| Crystal | Case | Method | Remark | Transition level above valence band of amorphous InGaZnO4 (+3/+2) [eV] |
|---|---|---|---|---|
| C on O's site near the interface of amorphous SiO2 on amorphous InGaZnO4 | 2.5 Å into the amorphous InGaZnO4 from interface 2 | r²SCAN | one site in one model; a metastable level in HSE06; the glass itself may hold the carrier; includes a wider rearrangement of the stack; an unsure charge correction; its depth differs with its charge; the same calculation in HSE06 missed its lab check | 0.96 |